crystal; space group; method; mean electron mass [electron masses]
BaAlSiH; P3m1; r2SCAN; 0.42
C13H18N6O; P-1; r2SCAN+rVV10; 6.20